rev-vdW-DF2 gives the reaction SiCl$_3$F* → SiCl$_3$* + F* on Si-terminated ZrSi$_2$(021) (axes c < a < b) (remark: a lower path, on which other bonds change too, may exist; DFT didn't follow the whole path) a length of the breaking F-Si bond in the transition state of 2.07 Å, a ν$_{imag}$ of the transition state (magnitude, slab frozen) of 111 1/cm, a net Bader charge on the adsorbate in the activated complex of -0.92 e and a zero-point energy correction to the forward activation energy of -0.05 eV.